Calculated properties

crystal & symmetry & theory & remark & alloy formation enthalpy from the R-3m parent compounds As$_{2}$Te$_{3}$ and P$_{2}$Te$_{3}$ [meV/atom] \\
\hline
As$_{3}$PTe$_{6}$ & Pm & rVV10 & doubtful: the cell and its end members may not have kept one structure & -4.857 \\